Calculated properties

Task: estimate the GGA-PBEsol result for HfWN₂ in P-6m2.
Answer: electronic DOS in a window of about ±0.2 eV centered on the Fermi energy 0.165 states/eV per atom and average Fermi velocity 2.624 10⁵ m/s

Q: What does GGA-PBE give for a (100) slab of HfZrN₂ in Pmmn (4.7 Å thick film)?
A: The work function is 3.6 eV.

Q: What does GGA-PBEsol give for a neutral vacant Cu site in L11 NiCu (Cu-rich environment, 32 atoms per supercell)?
A: The E_f is 1.5 eV.

Task: estimate the WC result for the (010) surface of InGa3As3Sb in Cm (6.3 Å film).
Answer: electron affinity χ 4.8 eV

Task: estimate the GGA-PBE result for a neutral vacant F site in cubic BaF₂ in Fm-3m (periodic cell with 24 atoms) (remark: doubtful).
Answer: total magnetization of the cell 1 μ_B

Q: What does GGA-PBEsol give for Cr₃Fe₄ in C2/m?
A: The formation energy is 0.1 eV/atom.

Task: estimate the LDA result for GaAlPSb in R3m.
Answer: calculated minimum direct band gap 0.304 eV

Task: estimate the GGA-PBEsol result for As replacing S in CuIn₂PS₂ in I-4m2 (with 25% arsenic).
Answer: cell parameter a 4.017 Å, lattice parameter c 16.94 Å, average distance from the dopant site to its 4 nearest neighbors 2.486 Å and relative variation of the volume per atom 2.143 %

Q: What does SevenNet-l3i5 (machine-learned potential) give for a neutral vacant Hg site in HgIn in R-3m (Hg-rich environment, 32 atoms per supercell)?
A: The E_f is 0.1 eV.

Q: What does rSCAN give for TaNbAs2 in Imm2 (remark: doubtful: it includes the strain energy of another functional's geometry)?
A: The formation energy is -0.7 eV/atom.

Q: What does HSE give for neutral antisite Fe on the Ge sublattice in Cu₂FeGeS₄ in I-42m (periodic cell with 32 atoms) (remark: not the ground state)?
A: The total magnetization of the cell is 20 μ_B and the max. atomic spin moment m_s is 3.772 μ_B.

Task: estimate the r2SCAN+rVV10 result for SnSi4Ge11 in Pm.
Answer: Sn₅Ge₁₁–Si₅Ge₁₁ mixing energy (Pm endmembers as reference) 13.16 meV atom⁻¹